First-principles data

silyl fluoride in P21/c, shear strain of +2.25% between the [001] and [010] directions / TASK (remark: doubtful) / harmonic mean of the directional hole effective masses: 3.067 m0
thortveitite-type indium pyrosilicate, under 3 GPa pressure / GGA-PBEsol (remark: doubtful) / harmonic mean of the directional hole effective masses: 1.977 m0
C5FeO5 in C2/c, at 0.5 GPa / r2SCAN+D3(BJ) (remark: doubtful) / harmonic mean of the directional hole effective masses: 5.958 m0
beryllium diphosphide in P21/c, under 10 GPa pressure / r²SCAN / harmonic mean of the directional hole effective masses: 0.389 m0
AsClSr2 in R-3m / GGA-PBEsol / harmonic mean of the directional hole effective masses: 0.561 m0 / Voigt–Reuss–Hill shear modulus: 18.87 GPa / Young's modulus E in the Hill approximation: 47.05 GPa / C11: 64.74 GPa / C12: 20.85 GPa
magnesium mercury zinc selenide MgHg2ZnSe4 in R3m / WC (remark: doubtful: the gap is so narrow that the bands may be inverted) / harmonic mean of the directional hole effective masses: 0.068 m0
In2MgN4Si in I-42m / GGA-PBEsol / harmonic mean of the directional hole effective masses: 1.015 m0
calcium magnesium zinc selenide CaMgZn2Se4 in Imm2 / GGA-PBEsol (remark: doubtful) / harmonic mean of the directional hole effective masses: 1.399 m0
C14H24Sn2 in C2/m / rVV10 (remark: doubtful) / harmonic mean of the directional hole effective masses: 2.455 m0
wolframite indium orthotantalate, [100] axis strained by -3%, remaining dimensions unchanged / LAK (remark: doubtful) / harmonic mean of the directional hole effective masses: 2.147 m0
Ba3Ga3O14SbSi2 in P321 / TM (remark: doubtful) / harmonic mean of the directional hole effective masses: 8.879 m0
C32H30O8S2 in P-1 / DFT-LDA / harmonic mean of the directional hole effective masses: 4.922 m0
CdF4H2 in C2/m / TASK / harmonic mean of the directional hole effective masses: 2.558 m0
cesium potassium thallium chloride CsK2TlCl4 in P2/m, (010) in-plane biaxial strain of +1.5% / GGA-PBEsol / harmonic mean of the directional hole effective masses: 1.792 m0 / median ħω of optical transitions: 8.592 eV / elastic strain energy: 1.209 meV atom⁻¹ / half-trace of the in-plane stress tensor (compression negative): 0.436 GPa
SrSnO3 in Imma, +2% biaxial strain in the (100) plane, other dimensions held / LMBJ (remark: doubtful) / harmonic mean of the directional hole effective masses: 1.944 m0
thallium gallium chloride TlGaCl6 in C2 / GGA-PBEsol (remark: doubtful) / harmonic mean of the directional hole effective masses: 2.505 m0
As2C2F12N2Te4 in P21/c / HISS (remark: doubtful) / harmonic mean of the directional hole effective masses: 4.611 m0
BrCN in R3m / rVV10 / harmonic mean of the directional hole effective masses: 1.572 m0
BaIO6Tl in P312 / r2SCAN-L (remark: doubtful) / harmonic mean of the directional hole effective masses: 5.548 m0
Ba4SSe3 in R-3m / DFT-LDA / harmonic mean of the directional hole effective masses: 0.486 m0
FO2RbSe in P21/m / GGA-PBEsol / harmonic mean of the directional hole effective masses: 3.643 m0
monoclinic benzene (C6H6), under 4 GPa pressure / DFT-LDA (remark: doubtful) / harmonic mean of the directional hole effective masses: 1.727 m0
Ga4Te2SeS in R3m / r2SCAN+rVV10 / harmonic mean of the directional hole effective masses: 0.307 m0
Pb3STe3Zn in R3m, cell parameters taken from Cd3ZnSTe3 / GGA-PBEsol (remark: doubtful: a control may not isolate what it is meant to, or may not be quite as described) / harmonic mean of the directional hole effective masses: 0.227 m0 / median ħω of optical transitions: 1.720 eV
F6NO2P in C2/m, under 1 GPa pressure / rev-vdW-DF2 (remark: doubtful) / harmonic mean of the directional hole effective masses: 7.965 m0
Mg2SnGeP4 in I-4 / GLLB-SC / harmonic mean of the directional hole effective masses: 0.397 m0
Rb2NaNF6 in Fm-3m / r2SCAN+D3(BJ) / harmonic mean of the directional hole effective masses: 6.738 m0
Mo2SSe7W2 in P3m1, (0001) in-plane biaxial strain of +0.5% / GLLB-SC / harmonic mean of the directional hole effective masses: 1.217 m0
C2I4O2Pt2 in C2/c, +1.6% biaxial strain in the (010) plane, other dimensions held / rVV10 (remark: doubtful) / harmonic mean of the directional hole effective masses: 2.092 m0
yttrium lutetium tantalum oxide Y3Lu3Ta2O14 in C2 / GGA-PBEsol / harmonic mean of the directional hole effective masses: 1.767 m0
Ba7Li2O40P12Sn2 in P-1 / MS-PBEl / harmonic mean of the directional hole effective masses: 4.719 m0
gallium aluminum arsenide Ga5Al3As8 in R3m / r²SCAN / harmonic mean of the directional hole effective masses: 0.191 m0